{"compound": "monoclinic hafnium dioxide", "system": "Br substitutional on O (BrO), at the O site with 3 Hf neighbors (average distance 2.08 Å), spin moment 0 μB in the +5 charge state and 1 μB in the +4 charge state", "method": "r2SCAN", "remark": "it has rearranged away from the named sites; one charge is never the lowest (negative U); an unsure charge correction; one charge would lose its carrier to a band; the host also self-traps holes; such energies were too low in their lab check", "vertical photoionisation energy for hole release from charge state +5 [eV]": 1.36}